First-principles data

Within scalar-relativistic r2SCAN, an isolated neutral Hf–Tl atom pair (lowest electronic state found, head-on collision, by centre-of-mass energy) (remark: not checked against measurements) is found to have a distance of closest approach (at 300 eV) of 1.018 Å, a distance of closest approach (at 1000 eV) of 0.776 Å and a distance of closest approach (at 3000 eV) of 0.587 Å.
an isolated neutral Co–Rh atom pair (lowest electronic state found, head-on collision, by centre-of-mass energy) was studied in scalar-relativistic CCSD(T) (remark: not checked against measurements; less sure, as one determinant describes the pair poorly), where its distance of closest approach (at 1 eV) equals 1.686 Å, its distance of closest approach (at 3 eV) equals 1.612 Å and its distance of closest approach (at 30 eV) equals 1.253 Å.
Within scalar-relativistic PBE0, an isolated neutral Lu–Pb atom pair (lowest electronic state found, head-on collision, by centre-of-mass energy) (remark: not checked against measurements; lacks spin-orbit coupling, which matters here) is found to have a distance of closest approach (at 1 eV) of 2.200 Å, a distance of closest approach (at 3 eV) of 2.078 Å, a distance of closest approach (at 10 eV) of 1.847 Å, a distance of closest approach (at 30 eV) of 1.582 Å and a distance of closest approach (at 100 eV) of 1.281 Å.